Simulation summary

| crystal | space group | case | theory | computed band gap [eV] |
|---|---|---|---|---|
| BiZnSrSb | I4/mmm | - | HSE06 | 0.00 |
| Pd2La2Ca | P4/mbm | (101) facet, film thickness 12.7 Å | r²SCAN | 0.00 |
| Cu2La | - | (110) surface slab, roughly 13 Å in thickness, outermost Cu sites occupied by Ge | vdW-DF-cx | 0.00 |
| Pt2TaMg | - | (110) surface slab, approximately 12 Å thick | HSE06 | 0.00 |